compound, space group, system, functional, remark, result, observed
trigonal In5 P6 Tl1, "P31m, trigonal", -, G0W0 with spin-orbit coupling, -, computed band gap 1.09 eV, -
orthorhombic C1 Hf4 N3, "Pmmm, orthorhombic", -, DFT (PBEsol), -, shear modulus of elasticity 182 GPa; modulus of elasticity in tension 447 GPa, -
orthorhombic Be2 Mn1 Pt2, "Immm, orthorhombic", -, r2SCAN meta-GGA, -, formation energy from the elements -0.59 eV/atom, -
tetragonal Ac1 Nb1 O4, "I4₁/a, tetragonal", -, r2SCAN meta-GGA, -, magnetic moment per atom 0.00 μB per atom, -
triclinic Br1 Cl7 O4 Pd8, "P1, triclinic", -, r2SCAN meta-GGA, -, formation energy from the elements -0.59 eV/atom, -
triclinic Se1 Te1, "P1, triclinic", -, HSE06 hybrid DFT, -, computed band gap 1.02 eV, "Se0.5Te0.5 (alloy, P3121): optical gap 0.75 eV (approximate, nominal composition, optical absorption)"
monoclinic Ba1 Cu6 O4, "P2₁/c, monoclinic", -, r²SCAN+U, -, volume per atom 14.5 Å³/atom, -
D022-TiGa3, I4/mmm, (110) surface, r2SCAN meta-GGA, -, work function 4.23 eV, -
AcP, P63/mmc, -, r2SCAN meta-GGA, -, volume per atom 31.6 Å³/atom, -
rhombohedral Sc1 Si1 Te3, "R3̄, rhombohedral", "temperature: 600, bands: hse06, carriers: electrons, doping: 19", "AMSET without the carriers' screening of phonons (r²SCAN's bands fitted to HSE06's, with spin-orbit coupling)", -, n-type carrier mobility at 600 K computed with AMSET 25 cm²/(V s); AMSET electron mobility along the second-best axis at 600 K 37 cm²/(V s); relative contribution of polar optical phonons to electron scattering in the pure crystal at 600 K 97 %; inverse electron lifetime due to polar phonons in the impurity-free crystal at 600 K 95.1 per ps; electron drift mobility μ computed using AMSET at a carrier density of 10¹⁹ cm⁻³ and 600 K 19 cm²/(V s); electrical conductivity at an electron concentration of 10¹⁹ cm⁻³ and 600 K (AMSET) 30 S/cm, -
monoclinic Cd2 Mg1 Sb4 Zn1, "Pc, monoclinic", -, HSE06 hybrid DFT, -, computed band gap 0.61 eV, -
tetragonal Ge1 O8 Zr3, "I4̄2m, tetragonal", -, G0W0 with spin-orbit coupling, -, computed band gap 6.20 eV, -
orthorhombic I4 Nb1, "Cmc2₁, orthorhombic", -, HSE06 hybrid DFT, -, computed lowest direct bandgap 1.01 eV, -
rhombohedral Cl1 Hf3 N3 O1, "R3̄m, rhombohedral", -, HSE06 hybrid DFT, -, computed band gap 2.96 eV, -
rhombohedral Mg3 O8 Zn1, "R3̄, rhombohedral", temperature: 300, r2SCAN meta-GGA, -, "lattice thermal conductivity along [001] at 300 K obtained by solving the BTE with r2SCAN force constants 15.35 W/mK; κ_L(isotopically pure)/κ_L(natural) − 1 (r2SCAN, 300 K) 3.7 %", -
cubic La2 O7 Pt2, "Fd3̄m, cubic", temperature: 300, r2SCAN meta-GGA, -, lattice thermal conductivity along [001] at 300 K obtained by solving the BTE with r2SCAN force constants 12.39 W/mK, -
hexagonal Laves phase CaMg₂, -, -, r2SCAN meta-GGA, -, electrical resistivity at 300 K 12.2 uOhm cm, -
tetragonal Be2 Pd1 S3, "P4₂/mmc, tetragonal", -, r2SCAN meta-GGA, -, magnetic moment per atom 0.00 μB per atom, -
orthorhombic Al5 Li1 S8, "Pmma, orthorhombic", -, time-dependent r²SCAN, -, TDDFT principal electron energy-loss peak position 19.7 eV, -
triclinic Bi6 O12 Pb1, "P1̄, triclinic", -, r2SCAN meta-GGA, -, formation energy from the elements -1.16 eV/atom, -
orthorhombic La1 N6 P3, "Pbca, orthorhombic", -, HSE06 hybrid DFT, -, computed band gap 4.68 eV, -
rhombohedral Na3 Sc2 Se3, "R3̄m, rhombohedral", spin-orbit: if heavy, r2SCAN meta-GGA, -, "line resistivity at 8 nm linewidth and 300 K (square cross-section, r2SCAN with any spin-orbit coupling correction) 37.6 uOhm cm", -
trigonal B3 In1 N3 Sb2 Sc1 Te6, "P3, trigonal", -, rev-vdW-DF2, -, D_calc 5.17 g/cm³; E_compound − E_competing phases 22 meV per atom, -
LiSrSb, Pnma, -, HSE06 hybrid DFT, -, computed band gap 1.18 eV, -
triclinic Be4 Hg1 I10, "P1, triclinic", -, r2SCAN meta-GGA, -, volume per atom 52.2 Å³/atom, -
HfTaZnGa4Ge, Pmm2, spin-orbit: if heavy, "the bands' velocities (r²SCAN, with PBEsol's spin-orbit correction)", -, "plasma frequency (r2SCAN, with any SOC correction) 3.34 eV", -
monoclinic Cd1 F5 In1 O1 Zn1, "P2₁/c, monoclinic", -, HSE06 hybrid DFT, -, computed band gap 3.20 eV, -
monoclinic As1 Bi1 Sb2, "Cm, monoclinic", -, r²SCAN+rVV10, -, magnetic moment per atom 0.00 μB per atom, -
orthorhombic Cu1 O2 Pd1, "Pmna, orthorhombic", temperature: 300, "Boltzmann equation in PET-MAD, on a structure that the potential relaxed and DFT didn't", -, "relative weight of the Wigner coherence term in κ_lat at 300 K (BTE with an ML interatomic potential) 0.00 %; τ_4ph⁻¹/τ_tot⁻¹ for heat-carrying phonons at T = 300 K (machine-learned potential, Boltzmann equation) 9.0 %; Λ_50 at 300 K (phonon BTE, MLIP) 100.1 nm; a-axis lattice thermal conductivity at 300 K (BTE, machine-learned potential) 37.78 W/mK; BTE-calculated LTC along the b axis at 300 K using a machine-learning force field (MLFF) 32.05 W/mK; MLIP-based BTE lattice thermal conductivity along c at 300 K 37.02 W/mK", -
monoclinic Ag1 Al3 O12 Si3 Tl2, "Cc, monoclinic", -, r2SCAN meta-GGA, -, B_0 29 GPa, -
cubic Ga12 Na4 P10 Zn1, "I4̄3m, cubic", (321) face, r2SCAN meta-GGA, perhaps lowered by a distortion, surface energy 0.78 J/m2, -
Mg2AsI6F, P-1, (1-20) surface, r2SCAN meta-GGA, perhaps lowered by a distortion, surface energy 0.11 J/m2, -